Computed values

| compound | symmetry | system | theory | formation energy [eV] |
|---|---|---|---|---|
| Pd3Au13 | #38 | neutral missing Au atom (v_Au) (site 1 of 7), palladium-rich, 32 atoms/cell | r²SCAN | 0.60 |